DFT results

The band of the Si-O stretch of OH bonded to Si (the lower in wavenumber of 2 such; one mode per cell) at the reacting site after the step O-H* + O-Hf(OH)3* → (O)2Hf(OH)2* + H2O (earlier: HfCl4 binds at O-H and loses Cl as HCl, then H2O replaces the grafted group's Cl with OH, releasing HCl (three times)) on amorphous SiO₂ with a surface OH density of 4.1 nm⁻² (1.5 nm² cell) was studied in DFT-PBEsol (remark: not checked against measurements; one small patch, and a learned potential made the glass; the product may have lower forms), where its infrared intensity (per cell, field normal to the surface) equals 22 km/mol.